Simulation summary

O dangling bond with three Hf back bonds close to the interface of amorphous HfO2 on monolayer WS2, 1.8 Å into the amorphous HfO2 from interface 1, total charge 0, reaction: O-H + H′2 → O-H′ + HH′ by r2SCAN+rVV10 (remark: one path at one site in one model; an end point may not be fully relaxed; more than one step, with one saddle converged; the path dips below its end; only H's modes are counted; not checked against measurements) → zero-point energy contribution to the forward reaction barrier for hydrogen (¹H) -0.038 eV, ΔZPE of the forward barrier for D -0.027 eV, zero-point shift of the backward barrier, protium -0.038 eV, ZPVE correction to the reverse reaction barrier with D -0.027 eV, ZPE correction to ΔE_rxn with ordinary hydrogen (protium) 0.000 eV, zero-point vibrational energy (ZPVE) correction to the energy of reaction, deuterium case 0.000 eV
near-interface O vacancy in a-Al2O3/β-Ga2O3(-201), 0.8 Å into the β-Ga2O3 from interface 2, total charge +1, reaction: H in the O vacancy → the vacancy + H on a nearby anion by DFT (r2SCAN) (remark: one path at one site in one model; only H's modes are counted; not checked against measurements) → zero-point energy contribution to the forward reaction barrier for hydrogen (¹H) -0.042 eV, ΔZPE of the forward barrier for D -0.030 eV, zero-point shift of the backward barrier, protium -0.148 eV, ZPVE correction to the reverse reaction barrier with D -0.104 eV, ZPE correction to ΔE_rxn with ordinary hydrogen (protium) 0.105 eV, zero-point vibrational energy (ZPVE) correction to the energy of reaction, deuterium case 0.074 eV
SiO2/Si0.75Ge0.25(110) strained to Si, Si dangling bond (backed by three Si, a centre of the Pb family) near the interface, 0.9 Å into the Si0.75Ge0.25 from interface 1, total charge 0, reaction: Si-H → bare Si + H in a nearby bond by DFT (r2SCAN) (remark: one path at one site in one model; only H's modes are counted; the same calculation in HSE06 missed its lab check) → zero-point energy contribution to the forward reaction barrier for hydrogen (¹H) -0.057 eV, ΔZPE of the forward barrier for D -0.040 eV, zero-point shift of the backward barrier, protium -0.058 eV, ZPVE correction to the reverse reaction barrier with D -0.041 eV, ZPE correction to ΔE_rxn with ordinary hydrogen (protium) 0.001 eV, zero-point vibrational energy (ZPVE) correction to the energy of reaction, deuterium case 0.001 eV
O vacancy near the interface of monoclinic HfO2(001) on amorphous SiO2, 5.9 Å into the monoclinic HfO2 from interface 2, total charge +1, reaction: H in the O vacancy → the vacancy + H on a nearby anion by DFT (r2SCAN) (remark: one path at one site in one model; the end is hardly a minimum; the products have a lower arrangement; only H's modes are counted, with one too many at the saddle; not checked against measurements) → zero-point energy contribution to the forward reaction barrier for hydrogen (¹H) 0.073 eV, ΔZPE of the forward barrier for D 0.052 eV, zero-point shift of the backward barrier, protium -0.031 eV, ZPVE correction to the reverse reaction barrier with D -0.022 eV, ZPE correction to ΔE_rxn with ordinary hydrogen (protium) 0.104 eV, zero-point vibrational energy (ZPVE) correction to the energy of reaction, deuterium case 0.073 eV
arsenic dangling bond with two Ga and one In back-bond neighbors near the interface between Al2O3 and In0.5Ga0.5As(110), 1.1 Å into the In0.5Ga0.5As from interface 2, the lower (110) face of In0.5Ga0.5As against Al2O3, total charge 0, reaction: As-H + H2O → As-OH + H2 by DFT (r2SCAN) (remark: one path at one site in one model; an end point may not be fully relaxed; more than one step, with one saddle converged; the path dips below its start; r2SCAN's zero-point terms may not suit the hybrids; only H's modes are counted; not checked against measurements) → zero-point energy contribution to the forward reaction barrier for hydrogen (¹H) -0.154 eV, ΔZPE of the forward barrier for D -0.109 eV, zero-point shift of the backward barrier, protium -0.005 eV, ZPVE correction to the reverse reaction barrier with D -0.003 eV, ZPE correction to ΔE_rxn with ordinary hydrogen (protium) -0.149 eV, zero-point vibrational energy (ZPVE) correction to the energy of reaction, deuterium case -0.105 eV
threefold-coordinated C atom with one dangling bond and three Si neighbours, near the interface between SiO2 and the polar (0001) and (000-1) faces of 4H-SiC (model no. 3), 0.8 Å into the 4H-SiC from interface 2, the C face, (000-1), of 4H-SiC against SiO2, total charge +1, reaction: C-H + H on an anion → bare C + H2 by DFT (r2SCAN) (remark: one path at one site in one model; only H's modes are counted; the same calculation in HSE06 missed its lab check) → zero-point energy contribution to the forward reaction barrier for hydrogen (¹H) -0.256 eV, ΔZPE of the forward barrier for D -0.181 eV, zero-point shift of the backward barrier, protium -0.052 eV, ZPVE correction to the reverse reaction barrier with D -0.036 eV, ZPE correction to ΔE_rxn with ordinary hydrogen (protium) -0.205 eV, zero-point vibrational energy (ZPVE) correction to the energy of reaction, deuterium case -0.145 eV
reaction Ru(dmbd)(CO)3* → Ru(CH3C(CH2)C(CH2)CH2)(CO)3* + H* on Al-terminated RuAl(100) precovered with 14.9 Al per nm², 1.61 nm² cell, dmbd: 2,3-dimethylbutadiene by rev-vdW-DF2 (remark: the barrier may be far too high, as the path may not begin at the reactant's lowest pose; the layer is metastable; DFT didn't follow the whole path) → ZPE(TS) − ZPE(reactant state) -0.17 eV
reaction Mo(cyclo[CCHCHCHCH])(Cp)* → Mo(Cp)* + cyclo[CCHCHCHCH]* on Mo(111) by rev-vdW-DF2 (remark: the barrier may be far too high, as the path may not begin at the reactant's lowest pose) → ZPE(TS) − ZPE(reactant state) -0.09 eV